Computed values

a-Si₂N₂O whose surface holds 1.7 NH₂, 3.4 OH and 3.4 NH per nm², Br atom (no bond to the surface; accepting 3 H bonds from N, accepting an H bond from O) of reacted HBr (split into Br (with no bond to the surface) and H (on N)), coverage 0.85 per nm² by r2SCAN ΔSCF on r2SCAN+rVV10 geometries (remark: not checked against measurements; one small patch, and a learned potential made the glass; the surface is metastable, as it has a lower form; other products may be lower) → Br 3d5/2 XPS chemical shift referenced to the Br atom bonded to H in the free HBr molecule -4.98 eV, Br 3d5/2 binding-energy shift excluding final-state relaxation, relative to Br bound to H in gaseous HBr -2.88 eV, final-state term of ΔBE(Br 3d5/2) vs. gas-phase HBr (reference Br bonded to H) -2.10 eV
gaseous bromine trifluoride (BrF3), Br atom (bonded to 3 F), isolated molecule by all-electron r2SCAN ΔSCF on r2SCAN+rVV10 geometries → Br 3d5/2 XPS chemical shift referenced to the Br atom bonded to H in the free HBr molecule 4.57 eV
α-cristobalite SiO₂(101) with 4.9 Q³ silanols/nm², Br atom (bonded to Ta; Br-Ta 2.40 Å) of intact adsorbed TaBr5, coverage 0.61 per nm² by r2SCAN ΔSCF on r2SCAN+rVV10 geometries (remark: not checked against measurements) → Br 3d5/2 BE shift from the 5-atom average of Br bonded to Ta in gas-phase TaBr₅ -0.68 eV, initial-state Br 3d5/2 core-level shift vs. Br bonded to Ta in gas-phase TaBr₅, averaged over 5 such atoms -0.06 eV, final-state component of the Br 3d5/2 core-level shift (CLS) vs. Br bonded to Ta in gas-phase TaBr₅, mean of 5 such atoms -0.62 eV